DFT results

K2NaAs (P63/mmc) / hybrid DFT (HSE06) / theoretical least direct gap 0.80 eV / theoretical band gap with spin-orbit coupling 0.73 eV
Sc4HfRh5 (P4/mmm) / DFT (r2SCAN) / colour CIELAB (L*) 71 / colour CIELAB (a*) 8 / colour CIELAB (b*) 15 / colour CIELAB (C*) 17
BaCaPtO$_3$ (#12) / DFT (r2SCAN) / electron mass (along b) 0.15 m_e / electron mass (at 20° from [101]) 22 m_e / electron mass (at 13° from [10−1]) 40 m_e
CoMn4O8 (R-3m) / r²SCAN+U / hole mass (in the ab plane) 2.5 m_e / hole mass (along c) 1.2 m_e